Computed values

Compound, Symmetry, Theory, Lowest optical-branch frequency at the BZ center (negative for an imaginary mode) [1/cm]
ScSbSe2Te, "R3m, rhombohedral", PBE+D3(BJ), 51.82
WMoO6, "Pmn2_1, orthorhombic", r2SCAN+rVV10, 41.41